Computed values

r²SCAN gives HfNbN2 (R-3m) a density of 11.10 g/cm³, an energy above competing phases of 100 meV/atom, a cohesive energy of 7.12 eV/atom and a states at Fermi level of 0.32 per eV per atom. r²SCAN predicts that LiCuAl7O14H5 (R3m) has a formation energy of -2.5 eV/atom. r²SCAN predicts that CuZnAuSiTe4 (I-4) has a bulk modulus of 56 GPa. r2SCAN+U predicts that PdCrF6 (P-1) has a density of 4.72 g/cm³ and an energy above competing phases of 42 meV/atom. r²SCAN predicts that BaCa(O2)2 (P-1) has a volume of 15 Å³/atom. HSE06, on the structure from r2SCAN gives SiO(O2) (C2/c) an electronic permittivity in HSE06 of 2.06. r²SCAN gives Sm3NbO7 (P21/c) a shear modulus of 51 GPa and a Young's modulus of 133 GPa. HSE06 gives Bi14O20(SO4) (Cm) a calculated band gap of 4.0 eV.